{"formula": "ordered Cd0.4Zn0.6S", "sg": "R3m, #160", "xc": "r²SCAN+rVV10", "E_form [eV per atom]": -0.87}
{"formula": "SbTe2", "sg": "P-3m1, #164", "xc": "rev-vdW-DF2", "E_form [eV per atom]": -0.04}
{"formula": "Au3SnBi2", "sg": "Cmcm, #63", "xc": "r²SCAN+rVV10", "E_form [eV per atom]": -0.05}
{"formula": "Fe3Sn4", "sg": "C2/m", "xc": "r2SCAN", "E_form [eV per atom]": 0.12}
{"formula": "Sr5V3O13", "sg": "P63/m, #176", "xc": "r2SCAN", "E_form [eV per atom]": -3.03}
{"formula": "Al15Si8SbSe8", "sg": "C2, #5", "xc": "r²SCANh", "E_form [eV per atom]": -0.34}
{"formula": "ordered Cd0.5Zn0.5GeP2", "sg": "I-4, #82", "xc": "r²SCAN+rVV10", "E_form [eV per atom]": -0.21}
{"formula": "Rb5NdO4", "sg": "Pbca, #61", "xc": "r2SCAN", "E_form [eV per atom]": -1.75}
{"formula": "AgCuHgSnS4", "sg": "I-4, #82", "xc": "r2SCAN", "E_form [eV per atom]": -0.35}
{"formula": "Hf3ZrO", "sg": "R3, #146", "xc": "r2SCAN", "E_form [eV per atom]": -1.20}
{"formula": "CoPd2Te2", "sg": "Ibam, #72", "xc": "r²SCAN+rVV10", "E_form [eV per atom]": -0.25}
{"formula": "LiSmS2", "sg": "R-3m, #166", "xc": "r2SCAN", "E_form [eV per atom]": -2.08}
{"formula": "KGe3AsP2", "sg": "Pnma, #62", "xc": "r²SCAN+rVV10", "E_form [eV per atom]": -0.25}
{"formula": "PtCd7Sb16", "sg": "I222, #23", "xc": "r²SCAN+rVV10", "E_form [eV per atom]": 0.01}
{"formula": "LaFeTeO6", "sg": "P-31c", "xc": "r²SCAN+U", "E_form [eV per atom]": -2.20}
{"formula": "dihafnium silicide (Hf2Si)", "sg": "I4/mcm, #140", "xc": "r²SCAN+rVV10", "E_form [eV per atom]": -0.81, "observed": "formation enthalpy -0.6505 eV/atom"}
{"formula": "CaTi2O4", "sg": "Cmcm, #63", "xc": "r2SCAN", "E_form [eV per atom]": -3.23}
{"formula": "TiNiSi-type DyPdAl", "xc": "r2SCAN", "E_form [eV per atom]": -0.94}
{"formula": "Ba2SiSe2S2", "sg": "P21/m", "xc": "r²SCAN+rVV10", "E_form [eV per atom]": -1.83}
{"formula": "Ga3O3N", "sg": "Ima2", "xc": "r2SCAN", "E_form [eV per atom]": -1.61}
{"formula": "Nb3Mo7", "sg": "C2/m, #12", "xc": "r²SCAN+rVV10", "E_form [eV per atom]": -0.10}
{"formula": "TiIrGe", "sg": "Ima2", "xc": "r2SCAN", "E_form [eV per atom]": -0.77}
{"formula": "Zr3Ta2C5", "sg": "R-3m, #166", "xc": "r²SCAN+rVV10", "E_form [eV per atom]": -0.95}
{"formula": "PbMg17Zn18Se18S18", "sg": "P3m1, #156", "xc": "r²SCANh", "E_form [eV per atom]": -1.24}
{"formula": "Y5Tl3", "sg": "P63/mcm", "xc": "r²SCAN+rVV10", "E_form [eV per atom]": -0.48}
{"formula": "Li4MnNb2WO12", "sg": "P1, #1", "xc": "r2SCAN", "E_form [eV per atom]": -2.50}
{"formula": "Li3AgZn", "sg": "P21/m, #11", "xc": "r2SCAN", "E_form [eV per atom]": -0.15}
{"formula": "AgCuZnSiTe4", "sg": "I-4, #82", "xc": "r²SCAN+rVV10", "E_form [eV per atom]": -0.18}
{"formula": "Mn3Ge5Br16", "sg": "C2/m, #12", "xc": "HSE06", "E_form [eV per atom]": -0.85}
{"formula": "LiTb16P15", "sg": "Im-3m", "xc": "PBEsol", "E_form [eV per atom]": -1.53}
{"formula": "Ge3As2Te6", "sg": "R-3m, #166", "xc": "vdW-DF-cx", "E_form [eV per atom]": -0.05}
{"formula": "Ag23Cu(PO4)8", "sg": "I-4, #82", "xc": "r²SCANh", "E_form [eV per atom]": -1.25}